Computed values

We ran MACE-MPA-0 (machine-learned potential) on the (001) surface of TaNiGe (space group Pnma) (3.6 Å film) and found that its surface energy is 2.0 J/m2.

We ran HSE06 on the (1 1 0) surface of AgY$_{3}$Mg$_{2}$ (space group P4/mmm) (10.4 Å slab) (remark: doubtful: it includes the strain energy of another functional's geometry) and found that its surface energy is 1.0 J/m2.

When the (1 1 0) surface of AlIrTcTa (space group F-43m) (8.7 Å slab) is calculated with LDA (remark: doubtful: it includes the strain energy of another functional's geometry), the surface energy is 3.0 J/m2.

We ran PET-MAD-S 1.6 (machine-learned potential) on the (1 1 0) surface of Zr$_{6}$N$_{5}$ (space group C2/m) (9.3 Å slab) and found that its surface energy is 2.5 J/m2.

When the (1 0 1) surface of NiGe$_{4}$ (space group P4/nbm) (7.6 Å slab) is calculated with r2SCAN (remark: doubtful), the surface energy is 0.5 J/m2.

When the (0 1 0) surface of Al$_{2}$Si$_{2}$O$_{7}$ (space group C2/m) (12.2 Å slab) is calculated with MACE-MPA-0+D3(BJ) (machine-learned potential), the surface energy is 1.4 J/m2.

We ran PBEsol on the (1 0 0) surface of PtIr$_{2}$ (space group I4/mmm) (9.6 Å slab) and found that its surface energy is 3.0 J/m2.

When the (10-10) surface of MoIr3 (space group P63/mmc) (14.2 Å film) is calculated with r2SCAN, the surface energy is 3.1 J/m2.

We ran PET-MAD-S 1.6 (machine-learned potential) on the (10-11) surface of HfV6Sn6 (space group P6/mmm) (8.3 Å film) and found that its surface energy is 1.5 J/m2.

When the (1 0 0) surface of ordered In$_{0.4}$Al$_{0.6}$P$_{0.4}$As$_{0.6}$ (space group Imm2) (4.1 Å slab) is calculated with r2SCAN, the surface energy is 0.6 J/m2.

When the (1 1 0) surface of InAg$_{2}$Y$_{3}$ (space group P4/mmm) (10.2 Å slab) is calculated with r2SCAN, the surface energy is 1.0 J/m2.

When the (001) surface of CsAgCl2 (space group P4/nmm) (9.7 Å film) is calculated with PBEsol, the surface energy is 0.1 J/m2.